First-principles data

[rev-vdW-DF2] Pd2AgSn2 intermetallic (space group P3m1), neutral palladium-on-silver antisite (Pd_Ag), 30 atoms/cell: DOS near E_F (about ±0.4 eV) = 0.342 states/eV per atom
[r2SCAN+rVV10] ordered GaSe0.5S0.5 (space group C2/m): m_h* (harmonic average over directions) = 0.377 m0
[DFT (r2SCAN)] wurtzite GeC: mean atomic volume = 11.9 Å³ per atom
[DFT-LDA] Pb2NbTiO6 (space group P4/mmm), Ta substituting for Ti, 1 in 4 (remark: doubtful): ΔE_sub = 1.12 eV